First-principles data

With DFT-PBEsol, we obtain for Al5ScN6 (C2/m) (-1% uniaxial strain along [010]) an orientationally averaged effective hole mass (harmonic average) of 0.551 m0, an energy relative to the unstrained structure of 1.402 meV atom⁻¹ and a longitudinal stress in uniaxial tension (+) or compression (−) of -4.977 GPa.